DFT results

With GGA-PBEsol, we obtain for the band of the symmetric W-F stretch of F bonded to Mo and W (one mode per cell) at the reacting site before the step WF4* → WF3* + F* (earlier: WF6 dissociates at its bond to F, then the fragment gives F to the face) on bare Mo(110) (1.1 nm² cell) (remark: such values missed their lab check in r2SCAN+rVV10) a harmonic wavenumber of 515 cm-1.

Calculations on a C atom (in C9H23HfN3; bonded to 3 H and C; one of 3 alike) of the adsorbed product of the step O-Hf(NEtMe)3* + O → O-Hf(NEtMe)2(NMeCHMe)* + OH (earlier: Hf(NEtMe)4 binds at O-H and loses NEtMe as HNEtMe) on (-111)-oriented monoclinic HfO2 after surface hydroxylation (2.3 × 10¹⁴ terminal and 2.3 × 10¹⁴ bridging OH groups/cm²) (adsorbed at an areal density of 0.76/nm²) with r2SCAN+rVV10 (remark: the product may have lower forms) yield a bond length C-H of 1.09 Å, a bond length C-C of 1.52 Å and a height above the adsorbate-free surface's top heavy atom of 1.7 Å.

With PBEsol ΔSCF on r2SCAN+rVV10 geometries, we obtain for a surface Ni atom (bonded to 4 Si, and to 2 C of the adsorbate; 0.1 Å above the adsorbate-free surface's top heavy atom) beside intact adsorbed Ru(EtCp)2 on bare NiSi(010), in the setting Pnma, whose b is the shortest axis (coverage 0.44 per nm²) (remark: its lab check passed, but had no case like this; the thin slab distorts; the surface is metastable, as it has a lower form; partly dissociated, with a bond stretched by over 18%; its calibration, in a metal, may not carry over) a core-level Ni 2p3/2 binding energy (from the Fermi level, calibrated to one measured line) of 852.95 eV.

With HSE, we obtain for Ag on N's site in free-standing monolayer h-BN a most stable charge with Fermi level in mid gap of 0.00 e, a highest stable charge of 1 e and a lowest stable charge of -1 e.

With HSE06-D3(BJ) on r2SCAN+rVV10 geometries, we obtain for one O2 molecule on free-standing monolayer 1H-MoS2 with one Mo vacancy (in the physisorbed state) (remark: the molecule can also react with the sheet) a net spin moment of 2 μB and a calculated gap between the filled and empty levels at Γ (in a periodic sheet of 80 atoms) of 0.90 eV.

Calculations on an unsupported 0.43-nm-thick nanosheet with (10-10) faces, made of Al3 Cu2 in #164 (4 atomic layers thick, Al-terminated top and bottom, current in the [1-210] direction at 300 K) with RPBE on rescaled r2SCAN geometries (remark: not checked against measurements) yield a ballistic conductance per width of 6.66 G₀/nm, a ballistic conductance per cross-sectional area of 1.19 ×10¹⁵ S/m², a ratio to the bulk's ballistic conductance per area of 1.96 and a ratio to the bulk's conductivity (at the same constant relaxation time) of 2.16.

Calculations on the etch step (*Si)(*SiF)2SiF + H2O(g) → (*Si)(*SiF)2Si(OH) + HF(g) (H2O replacing F) on F-terminated Si(110) (one F per surface Si atom) (in-plane cell area of 1.25 nm²) with HSE06-D3(BJ)//r2SCAN+rVV10 with a ωB97M-V cluster correction (remark: not checked against measurements) yield an adsorption energy before reaction (negative if bound) of -0.35 eV, a reaction energy (from the separated reactants to the separated products) of 0.20 eV and a reaction energy (from the separated reactants to the adsorbed products, before desorption) of 0.47 eV.

With GGA-PBEsol, we obtain for Al randomly substituted for Nb in Al1 Nb3 in #223 (6.2 defects per 100 lattice sites, i.e. 8% of the Nb sublattice) a density of 7.01 g/cm³ and a volume change from the perfect crystal with as many sites (uncertain by 0.5 points or more) of -0.5 %.